crystal; space group; case; theory; WF [eV]
PdZn5 (0 1 0) surface; Cmmm; 17.3-Å-thick slab; HSE06; 4.40
MgNi6Ge6 (10-11) surface; P6/mmm; 7.6-Å-thick slab; LDA; 4.70